monoclinic HfO2 (#14), Ta–Lu complex (Ta_Hf–Lu_Hf), charge -1, spin 1/2, about C1 symmetry, nucleus: O with 1 Ta at 2.03 Å and 2 Hf at 2.07 to 2.12 Å, 2.03 Å from the atom with the most spin
functional: DD-PBE0 on HSE06 geometries
isotropic hyperfine parameter a for ¹⁷O: 3.85 MHz
¹⁷O anisotropic HFCC A_aniso (A∥ = A_iso + 2A_aniso): -3.27 MHz
eQV_zz/h at the ¹⁷O nucleus: -1.63 MHz
atomic spin population (Voronoi partitioning): 0.035 electrons